AlW6Nb (space group C2/m) by DFT-HSE06 → calculated energy gap 0.0 eV